- In2Al3NP4 (No. 160), P = 6 GPa: GFN1-xTB (tight binding) V/N 20.2 Å^3/atom
- LaZn2Si2 (No. 44), cell parameters taken from SrZn2Si2: DFT-PBE avg. NN distance rNN 2.666 angstrom, La-site bond length averaged over the 16 nearest neighbours 3.351 angstrom
- RbMg2AsSe (I-4m2), -1% biaxial strain in the (001) plane: DFT-PBEsol strain energy 1.462 meV/atom, average of the two in-plane principal stresses (tension taken as positive) -0.728 GPa
- In3AlO6 (Cm), on the lattice of Ga3AlO6: DFT-PBE avg. NN distance rNN 1.947 angstrom, mean first-shell distance at the In site 2.084 angstrom
- TaGe (No. 216): revPBE V/N 25.5 Å^3/atom
- Ga2AlSb3 (No. 156), (10-10) in-plane biaxial strain of -1%: PET-MAD-S 1.6 (machine-learned potential) (remark: without LO-TO splitting) top zone-centre optical mode 334 cm-1
- MgMnF4 (No. 65): DFT-PBE V/N 12.6 Å^3/atom
- SnZnSeTe (No. 160): DFT (LDA) elastic stiffness coefficient c44 -14.55 GPa